{"formula": "A15 V3Ni", "xc": "r2SCAN meta-GGA", "volume per atom [Å3/atom]": 12.5}